Ba₂Cr₂O₆Sr (space group I4/mmm, #139) by HSE06 => sizes of the largest moments within atomic spheres (Cr) 2.35 μB
YIn2Ga (space group P4/mmm) by r2SCAN => reflectance (450 nm) 69 %, reflectance (550 nm) 72 %, reflectance (633 nm) 68 %, reflectance (650 nm) 69 %
CoF₅Rb₂ (space group Pmmm, #47) by r²SCAN+U => energy of formation -2.67 eV/atom
Cr₃S₂Se₂ (space group C2/m, #12) by r2SCAN => states at the Fermi level per eV per atom of its element (Cr 3d) 0.26, states at the Fermi level per eV per atom of its element (Se 4p) 0.12, states at the Fermi level per eV per atom of its element (S 3p) 0.11
In₇Mg₃Ni₂ (space group Cmmm, #65) by r2SCAN => elastic constant (C11) 108 GPa, elastic constant (C12) 41.4 GPa, elastic constant (C13) 38.3 GPa, elastic constant (C22) 77.9 GPa, elastic constant (C23) 45.5 GPa, elastic constant (C33) 100 GPa
C₃Ga₄NTi₈ (space group P-3m1, #164) by r2SCAN => mean interband ε2 from 800 to 2500 nm 26
Ca₂MgSe₃ (space group Immm, #71) by r2SCAN => elastic constant (C44) 31.9 GPa, elastic constant (C55) 40.8 GPa, elastic constant (C66) 32.5 GPa
H₂Mn₃O₁₆P₄Sr₂ (space group P2₁/c, #14) by HSE06 => calculated least direct gap 5.26 eV
Ga₃GdRu (space group Pm-3m, #221), 155Gd Mössbauer spectrum by r2SCAN => isomer shift against a source in SmPd3 (Gd) 0.54 mm/s, quadrupole coupling (Gd) 7.53 mm/s, field gradient Vzz (Gd) 17.1 ×10²¹ V/m², field gradient's asymmetry (Gd) 0.00
CuInMgTi (space group P4mm, #99) by r2SCAN => resistivity times mean free path along worst axis 23.0 ×10⁻¹⁶ Ω m², spin polarisation of current -30 %
K₃Np₂O₉Tl (space group P-3m1, #164) by r2SCAN => energy of formation -2.44 eV/atom
AsLiNaRb (space group R3m, #160) by r²SCAN+rVV10 => field gradient Vzz (Rb) -5.02 ×10²¹ V/m², field gradient's asymmetry (Rb) 0.00, quadrupole coupling size (Rb) 16.2 MHz, highest NQR line (Rb) 8.11 MHz, field gradient Vzz (Na) 2.29 ×10²¹ V/m², field gradient's asymmetry (Na) 0.00